DFT results

Task: estimate the r²SCAN result for the Ba-Ag-Sn compound BaAg2Sn2 [I4/mmm].
Answer: closest Ag–Ag contact distance 2.79 Å, minimum Ag–Sn interatomic distance 2.86 Å and minimum Ba–Ag interatomic distance 3.68 Å

Task: estimate the r²SCAN result for RhSbTe [P2_13].
Answer: minimum Rh–Sb interatomic distance 2.66 Å and minimum Rh–Te interatomic distance 2.68 Å

Task: estimate the r²SCAN result for the Mn-Pd-Cu compound MnPd5Cu4 [P4/mmm].
Answer: minimum Pd–Cu interatomic distance 2.57 Å and minimum Mn–Pd interatomic distance 2.66 Å

Task: estimate the r²SCAN result for BaPdF6 [R-3].
Answer: minimum Pd–F interatomic distance 1.91 Å and minimum Ba–F interatomic distance 2.68 Å

Task: estimate the r²SCAN result for the Sr-Ca-Mg-Ag compound SrCa2MgAg4 [R-3m].
Answer: minimum Mg–Ag interatomic distance 2.79 Å, minimum Ca–Ag interatomic distance 3.01 Å and minimum Sr–Ag interatomic distance 3.31 Å

Q: What does r²SCAN give for the scandium iron germanide ScFeGe3 [Pbcm]?
A: The minimum Fe–Ge interatomic distance is 2.47 Å, the closest Ge–Ge contact distance is 2.62 Å and the minimum Sc–Ge interatomic distance is 2.84 Å.

Q: What does r²SCAN give for the Ca-La-Pd compound CaLa2Pd9 [P4/mmm]?
A: The minimum Ca–Pd interatomic distance is 2.91 Å, the closest Pd–Pd contact distance is 2.91 Å and the minimum La–Pd interatomic distance is 2.93 Å.

Task: estimate the r²SCAN result for MgRh4Al3 [P4/mmm].
Answer: minimum Rh–Al interatomic distance 2.57 Å and minimum Mg–Rh interatomic distance 2.62 Å

Q: What does r²SCAN give for Na4Si2S5 [P-1]?
A: The minimum Si–S interatomic distance is 2.10 Å and the minimum Na–S interatomic distance is 2.79 Å.

Task: estimate the r2SCAN+rVV10 result for Ba2YScTe5 [Cmc21].
Answer: minimum Sc–Te interatomic distance 2.75 Å, minimum Y–Te interatomic distance 3.08 Å and minimum Ba–Te interatomic distance 3.38 Å

Q: What does r2SCAN+rVV10 give for Rb3Pb2Br3Cl4 [Imm2]?
A: The minimum Pb–Cl interatomic distance is 2.76 Å, the minimum Pb–Br interatomic distance is 2.94 Å, the minimum Rb–Cl interatomic distance is 3.16 Å and the minimum Rb–Br interatomic distance is 3.49 Å.

Task: estimate the r²SCAN result for the Ba-Ag-In compound Ba3AgIn2 [Cmmm].
Answer: minimum Ba–Ag interatomic distance 3.48 Å and minimum Ba–In interatomic distance 3.59 Å

Task: estimate the r²SCAN result for the Ti-Co-In compound Ti4Co5In [P4/mmm].
Answer: minimum Ti–Co interatomic distance 2.50 Å and minimum Co–In interatomic distance 2.76 Å

Task: estimate the r2SCAN+U result for the barium strontium manganese oxide BaSrMnO4 [I4mm].
Answer: minimum Mn–O interatomic distance 1.92 Å, minimum Sr–O interatomic distance 2.60 Å and minimum Ba–O interatomic distance 2.62 Å

Task: estimate the r²SCAN result for the Sr-Ca-Au-In compound SrCaAu4In2 [R-3m].
Answer: minimum Au–In interatomic distance 2.84 Å, minimum Ca–Au interatomic distance 3.02 Å and minimum Sr–Au interatomic distance 3.29 Å

Task: estimate the r²SCAN result for the Nb-Ni-Pt compound NbNi7Pt4 [P-1].
Answer: minimum Ni–Pt interatomic distance 2.51 Å, closest Ni–Ni contact distance 2.54 Å and minimum Nb–Ni interatomic distance 2.56 Å

Q: What does r²SCAN give for the Ta-Pd-Ag compound TaPd6Ag [P4/mmm]?
A: The closest Pd–Pd contact distance is 2.73 Å, the minimum Ta–Pd interatomic distance is 2.73 Å and the minimum Pd–Ag interatomic distance is 2.79 Å.

Q: What does r²SCAN give for calcium chloride (CaCl2) [Pbca]?
A: The minimum Ca–Cl interatomic distance is 2.74 Å.

Q: What does r²SCAN give for the Ta-Ag-Au compound TaAg2Au8 [Immm]?
A: The closest Au–Au contact distance is 2.77 Å, the minimum Ag–Au interatomic distance is 2.82 Å and the minimum Ta–Au interatomic distance is 2.85 Å.

Task: estimate the r2SCAN+rVV10 result for the rubidium calcium neptunium selenide Rb3Ca2NpSe6 [C2/m].
Answer: minimum Np–Se interatomic distance 2.78 Å, minimum Ca–Se interatomic distance 2.97 Å and minimum Rb–Se interatomic distance 3.37 Å

Q: What does r²SCAN give for the Zr-Mn-Zn compound Zr2MnZn3 [R-3m]?
A: The closest Zn–Zn contact distance is 2.60 Å, the minimum Mn–Zn interatomic distance is 2.61 Å and the minimum Zr–Zn interatomic distance is 3.04 Å.

Task: estimate the r²SCAN result for Y4CAsS2 [I4/mmm].
Answer: minimum Y–C interatomic distance 2.44 Å, minimum Y–S interatomic distance 2.73 Å and minimum Y–As interatomic distance 2.77 Å

Q: What does r²SCAN give for Ta4NiGa [P4/mcc]?
A: The closest Ga–Ga contact distance is 2.47 Å, the closest Ni–Ni contact distance is 2.47 Å and the minimum Ta–Ni interatomic distance is 2.60 Å.

Q: What does r²SCAN give for the La-Co-Ru compound La4CoRu [P2_1/c]?
A: The minimum La–Co interatomic distance is 2.69 Å and the minimum La–Ru interatomic distance is 2.83 Å.

Task: estimate the r²SCAN result for the Sc-Ni-Rh-Au compound Sc4Ni2RhAu [R-3m].
Answer: minimum Sc–Ni interatomic distance 2.68 Å, minimum Sc–Rh interatomic distance 2.72 Å and minimum Sc–Au interatomic distance 2.83 Å

Q: What does r²SCAN give for the yttrium scandium plutonium sulfide Y2Sc3PuS6 [C2/m]?
A: The minimum Sc–S interatomic distance is 2.60 Å, the minimum Y–S interatomic distance is 2.72 Å and the minimum Pu–S interatomic distance is 2.78 Å.

Q: What does r²SCAN give for BaInNpO6 [P-31c]?
A: The minimum Np–O interatomic distance is 2.02 Å, the minimum In–O interatomic distance is 2.17 Å and the minimum Ba–O interatomic distance is 2.71 Å.

Task: estimate the r²SCAN result for the La-Mg-Pt-Ga compound La2MgPt3Ga4 [P-4m2].
Answer: minimum Pt–Ga interatomic distance 2.50 Å, minimum Mg–Ga interatomic distance 2.65 Å and minimum La–Pt interatomic distance 3.27 Å

Q: What does r²SCAN give for the Hf-Pd compound HfPd [Cmcm]?
A: The minimum Hf–Pd interatomic distance is 2.77 Å.

Task: estimate the r²SCAN result for the Y-Ni-Cu-Al compound YNiCuAl [R3m].
Answer: minimum Ni–Al interatomic distance 2.44 Å, minimum Cu–Al interatomic distance 2.49 Å and minimum Y–Ni interatomic distance 2.73 Å

Q: What does r2SCAN+rVV10 give for the rubidium magnesium mercury selenide Rb2MgHg2Se4 [C2/m]?
A: The minimum Hg–Se interatomic distance is 2.59 Å, the minimum Mg–Se interatomic distance is 2.75 Å and the minimum Rb–Se interatomic distance is 3.47 Å.

Q: What does r²SCAN give for the Hf-Fe-Ru compound Hf3Fe2Ru [P4/mmm]?
A: The minimum Hf–Fe interatomic distance is 2.72 Å and the minimum Hf–Ru interatomic distance is 2.78 Å.